Computed values

DFT-r2SCAN predicts that B bound to the N vacancy in AlNTi2 [P63/mmc] (remark: not checked against measurements) has a log10 of the vacancy concentration per host atom required to trap 50% of the B at 100 °C of -38.0, a log10 of the vacancy concentration per host atom required to trap 50% of the B at 400 °C of -21.0 and a log10 of the vacancy concentration per host atom required to trap 50% of the B at 800 °C of -13.2.